| crystal | space group | case | method | cell volume per atom [A^3/atom] |
|---|---|---|---|---|
| AuHf3N | #221 | (110) biaxial strain, ε = +2% | PET-OMat-S (machine-learned potential) | 17.4 |